First-principles data

Formula  Case  Functional  Remark  Result
amorphous In-Ga-Zn-O (In:Ga:Zn = 10:1:1)  O atom (neighbours In at 2.04 Å (which has 5 O), In at 2.14 Å (5 O), In at 2.17 Å (6 O)), melt-quench model no. 4, without defects, 1 eV smearing, energy calibration from the experimental ZnO peak position  r2SCAN with a full core hole  such values missed their lab check; a learned potential made the glass  rising-edge energy at 0.25 Mb in the O K-edge absorption spectrum 530.88 eV; O K-edge absorption centroid position in the 528–548 eV window 538.39 eV; O K-edge NEXAFS peak position (1st of 3) 532.4 eV; O K-edge NEXAFS peak energy (2nd peak out of 3) 540.6 eV; O K-edge absorption peak energy (3rd of 3 peaks) 547.1 eV
low-density amorphous InGaZnO4 (4.75 g/cm³)  O atom (neighbours In at 2.08 Å (which has 4 O), In at 2.10 Å (5 O), In at 2.23 Å (5 O), In at 2.56 Å (6 O)), melt-quench model no. 1, without defects, 1 eV smearing, energy calibration from the experimental ZnO peak position  r2SCAN with half a core hole  such values missed their lab check; a learned potential made the glass  rising-edge energy at 0.25 Mb in the O K-edge absorption spectrum 531.41 eV; O K-edge absorption centroid position in the 528–548 eV window 538.41 eV; O K-edge NEXAFS peak position (1st of 3) 533.0 eV; O K-edge NEXAFS peak energy (2nd peak out of 3) 538.3 eV; O K-edge absorption peak energy (3rd of 3 peaks) 540.7 eV
amorphous In-Ga-Zn-O (In:Ga:Zn = 5:1:6)  O atom (neighbours Zn at 1.92 Å (which has 4 O), Zn at 1.99 Å (4 O), Zn at 2.13 Å (5 O), In at 2.18 Å (6 O)), melt-quench model no. 2, without defects, 1 eV smearing, energy calibration from the experimental ZnO peak position  r2SCAN with half a core hole  such values missed their lab check; a learned potential made the glass  rising-edge energy at 0.25 Mb in the O K-edge absorption spectrum 531.64 eV; O K-edge absorption centroid position in the 528–548 eV window 538.73 eV; O K-edge NEXAFS peak position (1st of 3) 534.1 eV; O K-edge NEXAFS peak energy (2nd peak out of 3) 537.3 eV; O K-edge absorption peak energy (3rd of 3 peaks) 540.0 eV
amorphous In-Ga-Zn oxide (In:Ga:Zn = 1:3:6)  mean spectrum of 8 random O atoms, defect-free, quenched sample 2, 1 eV broadening, energy scale calibrated to ZnO's measured peak  r2SCAN with a full core hole  such values missed their lab check; a learned potential made the glass  rising-edge energy at 0.25 Mb in the O K-edge absorption spectrum 532.45 eV; O K-edge absorption centroid position in the 528–548 eV window 538.57 eV; E_peak of the O K-edge absorption (single peak) 534.9 eV
amorphous In-Ga-Zn-O (In:Ga:Zn = 1:1:2)  O atom (neighbours Zn at 1.97 Å (which has 4 O), Zn at 2.01 Å (3 O), Zn at 2.03 Å (4 O), In at 2.17 Å (6 O); 3.1 Å from the defect) at an O vacancy (charge 0; the missing O was bonded to 1 Ga and 2 Zn; nearest metals Ga at 1.5 Å, Zn at 1.6 Å, Zn at 2.0 Å, Zn at 3.5 Å and Zn at 3.6 Å), broadened by 1 eV, energy scale aligned to the experimental peak of ZnO  r2SCAN with a full core hole  such values missed their lab check; a learned potential made the glass  rising-edge energy at 0.25 Mb in the O K-edge absorption spectrum 531.90 eV; O K-edge absorption centroid position in the 528–548 eV window 538.48 eV; O K-edge NEXAFS peak position (1st of 4) 534.2 eV; O K-edge NEXAFS peak energy (2nd peak out of 4) 538.5 eV; O K-edge absorption peak energy (3rd of 4 peaks) 542.0 eV; O K-edge NEXAFS peak position (4th of 4) 546.6 eV
glassy In2O3  O atom (neighbours In at 2.08 Å (which has 5 O), In at 2.13 Å (5 O), In at 2.38 Å (6 O), In at 2.64 Å (6 O); 3.89 Å from the defect) at an O vacancy (charge 0; the missing O was bonded to 4 In; nearest metals In at 1.8 Å, In at 2.2 Å, In at 2.9 Å, In at 3.0 Å and In at 3.1 Å), broadened by 1 eV, energy scale aligned to the experimental peak of ZnO  r2SCAN with a full core hole  such values missed their lab check; a learned potential made the glass; it may ionize in a larger cell; includes a lasting rearrangement of the glass  rising-edge energy at 0.25 Mb in the O K-edge absorption spectrum 530.83 eV; O K-edge absorption centroid position in the 528–548 eV window 538.17 eV; O K-edge NEXAFS peak position (1st of 4) 532.5 eV; O K-edge NEXAFS peak energy (2nd peak out of 4) 537.7 eV; O K-edge absorption peak energy (3rd of 4 peaks) 540.0 eV; O K-edge NEXAFS peak position (4th of 4) 543.4 eV
amorphous In-Ga-Zn-O (In:Ga:Zn = 4:2:3)  O atom (neighbours Zn at 2.00 Å (which has 4 O), In at 2.09 Å (5 O), In at 2.20 Å (5 O), In at 2.45 Å (6 O); 2.23 Å from the defect) at an O vacancy (charge +2; the missing O was bonded to 2 In, 1 Ga and 1 Zn; nearest metals Zn at 2.0 Å, In at 2.3 Å, In at 2.4 Å, Ga at 2.5 Å and Ga at 2.7 Å), broadened by 1 eV, energy scale aligned to the experimental peak of ZnO  r2SCAN with a full core hole  such values missed their lab check; a learned potential made the glass  rising-edge energy at 0.25 Mb in the O K-edge absorption spectrum 531.42 eV; O K-edge absorption centroid position in the 528–548 eV window 538.11 eV; O K-edge NEXAFS peak position (1st of 3) 533.3 eV; O K-edge NEXAFS peak energy (2nd peak out of 3) 538.5 eV; O K-edge absorption peak energy (3rd of 3 peaks) 545.5 eV
amorphous indium-zinc oxide (1:3 In:Zn)  O atom (neighbours Zn at 1.93 Å (which has 4 O), Zn at 1.98 Å (4 O), Zn at 2.00 Å (5 O), Zn at 2.18 Å (5 O)), melt-quench model no. 2, without defects, 1 eV smearing, energy calibration from the experimental ZnO peak position  r2SCAN with a full core hole  such values missed their lab check; a learned potential made the glass  rising-edge energy at 0.25 Mb in the O K-edge absorption spectrum 531.86 eV; O K-edge absorption centroid position in the 528–548 eV window 538.39 eV; O K-edge NEXAFS peak position (1st of 2) 535.1 eV; O K-edge NEXAFS peak energy (2nd peak out of 2) 536.8 eV